In$_{2}$AlN$_{3}$ in P3m1, Pb$_{\mathrm{Al}}$ defect (site 2 of 2), 1 in 6 by DFT-PBE (remark: doubtful: it includes the strain energy of another functional's geometry) -> energy of substitution 3.78 eV
NaInSe$_{2}$ in R$\bar{3}$m, P$_{\mathrm{Se}}$ defect, 1 in 14 by SevenNet-l3i5 (machine-learned potential) -> energy of substitution 1.54 eV
Ga$_{3}$AlAs$_{4}$ in P3m1, Si$_{\mathrm{Al}}$ defect, 1 in 4 by MACE-MPA-0 (machine-learned potential) -> energy of substitution 1.04 eV
Ge2PBr, C substituting for P in a sheet, under +2% of biaxial strain in its plane, 1 in 8 by DFT-PBEsol -> energy of substitution 2.35 eV
Ba$_{3}$Al$_{3}$SiGe$_{2}$ in R32, As$_{\mathrm{Si}}$ defect, 1 in 4 by PET-OMAD-S (machine-learned potential) -> energy of substitution -0.65 eV
HfZrTiN$_{3}$ in P3m1, F$_{\mathrm{N}}$ defect (next to 3 Hf and 3 Zr), 1 in 12 by DFT (LDA) (remark: doubtful: it includes the strain energy of another functional's geometry) -> energy of substitution 1.13 eV
GeSiO4 in C2221, Ag substituting for Si, 1 in 4 by DFT-PBEsol -> energy of substitution 10.90 eV
cubic calcium metastannate, Sr$_{\mathrm{Ca}}$ defect, 1 in 8 by rev-vdW-DF2 (remark: doubtful: it includes the strain energy of another functional's geometry) -> energy of substitution -0.60 eV
Si$_{5}$C$_{2}$Ge$_{3}$ in Cm, Al$_{\mathrm{Si}}$ defect (site 3 of 5), 1 in 15 by PET-OMAD-S (machine-learned potential) -> energy of substitution 0.44 eV
CSi$_{7}$ in P$\bar{4}$m2, P$_{\mathrm{C}}$ defect, 1 in 4 by DFT-PBEsol (remark: doubtful) -> energy of substitution -2.13 eV
InGa$_{2}$AsSb$_{2}$ in P3m1, Te$_{\mathrm{Sb}}$ defect (next to 1 Ga and 3 In), 1 in 8 by DFT (LDA) (remark: doubtful: it includes the strain energy of another functional's geometry) -> energy of substitution -0.10 eV
B2 LiHg, Pb$_{\mathrm{Hg}}$ defect, 1 in 16 by DFT (LDA) (remark: doubtful: it includes the strain energy of another functional's geometry) -> energy of substitution 0.33 eV
Ca$_{3}$PbF$_{8}$ in Cmmm, O$_{\mathrm{F}}$ defect (next to 3 Ca, 6 F and 1 Pb), 1 in 16 by DFT-PBE -> energy of substitution 3.71 eV
D019 Ni$_{3}$Sn, Pb$_{\mathrm{Sn}}$ defect, 1 in 6 by DFT-PBE (remark: doubtful: it includes the strain energy of another functional's geometry) -> energy of substitution 1.42 eV
YAl$_{2}$N$_{3}$ in P$\bar{3}$m1, Zr$_{\mathrm{Al}}$ defect, 1 in 8 by WC (remark: doubtful: it includes the strain energy of another functional's geometry) -> energy of substitution -1.21 eV
Sn$_{2}$S$_{3}$Se in Ima2, Sb$_{\mathrm{Se}}$ defect, 1 in 4 by DFT (LDA) (remark: doubtful: it includes the strain energy of another functional's geometry) -> energy of substitution 1.42 eV
ScAlIn$_{2}$O$_{6}$ in R3, Y$_{\mathrm{Al}}$ defect, 1 in 4 by SevenNet-0 (machine-learned potential) -> energy of substitution -1.08 eV
AlP in Imm2, Ge substituting for P, under +0.8% of biaxial strain in the (110) plane, 1 in 16 by DFT-PBE -> energy of substitution 2.42 eV
TiSnSe$_{4}$ in P$\bar{3}$m1, Br$_{\mathrm{Se}}$ defect (next to 3 Ti), 1 in 16 by PET-OMAD-S (machine-learned potential) (remark: doubtful: it includes the strain energy of another functional's geometry) -> energy of substitution -0.55 eV
Mg$_{2}$Cu$_{3}$Zn in R$\bar{3}$m, Li$_{\mathrm{Zn}}$ defect, 1 in 4 by rev-vdW-DF2 (remark: doubtful: it includes the strain energy of another functional's geometry) -> energy of substitution 0.32 eV
MoSTe in P-3m1, Bi substituting for Te, 1 in 8 by PET-MAD-S 1.6+D3(BJ) (machine-learned potential) -> energy of substitution 0.78 eV
Sn2SeO3 in R-3m, P substituting for Se, 1 in 4 by LAK (remark: doubtful: it includes the strain energy of another functional's geometry) -> energy of substitution 2.28 eV
NbWSTe$_{3}$ in P3m1, As$_{\mathrm{Te}}$ defect (site 3 of 3), 1 in 12 by rev-vdW-DF2 -> energy of substitution 0.51 eV
CoNi$_{3}$Si$_{8}$ in Pm$\bar{3}$m, Mn$_{\mathrm{Ni}}$ defect, 1 in 6 by DFT-PBE -> energy of substitution 0.32 eV